Compound, Symmetry, Theory, "b-axis hole mass mh,b [mₑ]", m* of holes at 5° from the normal to (001) [mₑ], Hole effective mass at 5 degrees from the crystallographic a direction [mₑ]
UKRb₂Te₄, "P2/m, No. 10", r²SCAN+rVV10, 1.2, 1.2, 1.8